We ran DFT-LDA on Y2TaNbO8 in Pnc2 (remark: doubtful: it includes the strain energy of another functional's geometry) and found that its E_f is -3.5 eV/atom.
When monoclinic YInN₂ in Pm is calculated with PET-OMat-S (machine-learned potential), the shear modulus (VRH average) is 82.43 GPa, the VRH-averaged elastic modulus E is 209.0 GPa, the Poisson's ratio ν_H in the Hill approximation is 0.268, the longitudinal wave velocity of the polycrystalline aggregate is 6.127 km s⁻¹, the aggregate shear-wave velocity V_S is 3.450 km s⁻¹ and the Debye characteristic temperature from elastic data is 475.4 K.
We ran PBE+U on BiMnMoO6 in C2 and found that its volume is 14 Å³/atom.
When tetragonal RbMgScN₂ in P4̄m2 is calculated with DFT-LDA, the lowest zone-center optical phonon frequency (negative if imaginary) is 51.31 cm⁻¹, the average high-frequency dielectric constant is 4.790, the mean long-wavelength refractive index is 2.189 and the n_e − n_o is -0.332.